Calculated properties

| Crystal | Space group | Method | Result |
|---|---|---|---|
| Sc$_3$CoPt | P$\bar{1}$ | r2SCAN | total DOS at the Fermi energy calculated with SOC 0.64 per eV per atom; spin-orbit-corrected cohesive energy E$_{coh}$ 4.99 eV atom⁻¹ |
| Zr$_3$PN | Cmcm | r2SCAN | CIE L* 78; CIELAB a* (+ red, − green) 0.00; b* value 5; C* (CIELAB color) 5 |